At the r2SCAN+rVV10 level, hexagonal InTeI (P6₃mc, No. 186) shows a magnetization M of 0.00 Bohr magnetons per atom. According to r2SCAN meta-GGA, orthorhombic strontium copper tantalum sulfide (SrCuTaS₄) (I222, No. 23) has a magnetization M of 0.00 Bohr magnetons per atom. At the r2SCAN+rVV10 level, Bi2SnTe4 (R-3m) shows a magnetization M of 0.00 Bohr magnetons per atom. According to r2SCAN meta-GGA, trigonal calcium copper sulfide (CaCu₂S₂) (P-3m1, No. 164) has a magnetization M of 0.00 Bohr magnetons per atom.